Calculated properties

Crystal	Method	Remark	log10 of the first-order rate coefficient at the high-pressure limit, in s⁻¹, at 200 °C	log10 of the first-order rate coefficient at the high-pressure limit, in s⁻¹, at 300 °C	log10 of the first-order rate coefficient at the high-pressure limit, in s⁻¹, at 400 °C
gas-phase reaction Ti(NHEt)(NMe2)3 → TiH(NMe2)3 + HN=CHMe	transition-state theory on PBE0-D3(BJ)	not checked against measurements; the saddle lies below the separated products	-8.4	-4.6	-2.0
gas-phase reaction SiMe3(OtBu) → SiMe3(OH) + Me2C=CH2	transition-state theory on r2SCAN-D4//PBE0-D3(BJ)	not checked against measurements	-10.0	-5.8	-2.8
gas-phase reaction SiF3(NHtBu) → SiF3(NH2) + Me2C=CH2	transition-state theory on CCSD(T)//PBE0-D3(BJ)	not checked against measurements	-18.5	-12.9	-8.9
the gas-phase reaction Hf(nPr)4 → HfH(nPr)3 + propene	transition-state theory on ωB97M(2)//PBE0-D3(BJ)	not checked against measurements; the saddle lies below the separated products	0.0	2.3	3.9
gas-phase reaction SeH(iBu) → SeH2 + Me2C=CH2	transition-state theory on CCSD(T)//PBE0-D3(BJ)	not checked against measurements	-15.8	-10.6	-6.8
the gas-phase reaction BiH2(OMe) → BiH + MeOH	transition-state theory on ωB97M(2)//PBE0-D3(BJ)	not checked against measurements; the products need a change of spin	-3.5	-0.5	1.6
gas-phase reaction HfCl3(StBu) → HfCl3(SH) + Me2C=CH2	transition-state theory on r2SCAN-D4//PBE0-D3(BJ)	not checked against measurements	-1.9	0.9	2.9
gas-phase reaction Si(NHtBu)(NMe2)3 → Si(NH2)(NMe2)3 + Me2C=CH2	transition-state theory on r2SCAN-D4//PBE0-D3(BJ)	not checked against measurements	-18.0	-12.5	-8.6
the gas-phase reaction SeH(vinyl) → Se + C2H4	transition-state theory on ωB97M(2)//PBE0-D3(BJ)	not checked against measurements; the products need a change of spin	-8.5	-4.7	-2.0
gas-phase reaction Hf(NHEt)(NMe2)3 → Hf(NH2)(NMe2)3 + C2H4	transition-state theory on r2SCAN-D4//PBE0-D3(BJ)	not checked against measurements	-16.3	-11.2	-7.5
gas-phase reaction Ti(C5Me5)(OiPr)3 → Ti(C5Me5)H(OiPr)2 + Me2CO	transition-state theory on ωB97M(2)//PBE0-D3(BJ)	not checked against measurements	-11.1	-6.8	-3.8
the gas-phase reaction SnMe3(NMe2) → SnHMe3 + MeN=CH2	transition-state theory on ωB97M-V//PBE0-D3(BJ)	not checked against measurements	-15.2	-10.2	-6.7
the gas-phase reaction Ta(NtBu)(NEtMe)3 → Ta(NtBu)(NHMe)(NEtMe)2 + C2H4	transition-state theory on ωB97M(2)//PBE0-D3(BJ)	not checked against measurements	-17.6	-12.2	-8.4
gas-phase reaction GeH3Ph → GeH2 + C6H6	transition-state theory on ωB97M-V//PBE0-D3(BJ)	not checked against measurements	-13.7	-9.0	-5.6
the gas-phase reaction SiH3(OH) → SiH2 + H2O	transition-state theory on ωB97M(2)//PBE0-D3(BJ)	not checked against measurements	-23.7	-17.2	-12.6
gas-phase reaction Ti(nPr)(OMe)3 → TiH(OMe)3 + propene	transition-state theory on ωB97M(2)//PBE0-D3(BJ)	not checked against measurements	-3.8	-0.9	1.2